Calculated properties

We ran r2SCAN on HgIn4P4S in R3m and found that its hole effective mass (harmonic mean over directions) is 0.175 m₀. When monoclinic ZnCdSn$_{2}$P$_{2}$As$_{2}$ in C2, #5 is calculated with HISS, the hole effective mass (harmonic mean over directions) is 0.183 m₀ and the ΔE$_{mix}$ vs. I212121 CdSnPAs and I212121 ZnSnPAs is 6.745 meV per atom.